DFT results

| Crystal | Space group | Theory | Remark | Result |
|---|---|---|---|---|
| CrFe4Pt | No. 216 | PBEsol | doubtful; without LO-TO splitting | highest phonon wavenumber at q = 0 (without LO–TO splitting) 361 cm-1 |
| ordered CdSe0.2Te0.8 | No. 119 | PET-OMat-S (machine-learned potential) | without LO-TO splitting | highest phonon wavenumber at q = 0 (without LO–TO splitting) 162 cm-1 |
| ScIn3O4Cl2Br2 | No. 42 | rVV10 | - | average volume per atom 20.6 Å³ per atom |
| ScZr3N4 | No. 65 | PBEsol | - | ρ(300 K) 13.2 μΩ-cm |